Simulation summary

r2SCAN meta-GGA run on inverse Heusler Ti2FeGa in F-43m finished: V/N = 13.8 Å3/atom